When gallium on the arsenic site adjacent to gallium on the arsenic site (GaAs–GaAs) in gallium monoarsenide (charge 0, spin 1, about Cs symmetry, nucleus: As with 4 Ga at 2.45 to 2.47 Å, 3.91 Å from the atom with the most spin) is calculated with DD-PBE0 on HSE06 geometries (remark: the ground state is unsure), the arsenic-75 quadrupolar coupling constant CQ is 18.5 MHz and the spin density integrated over the atom's Voronoi cell is 0.114 electrons.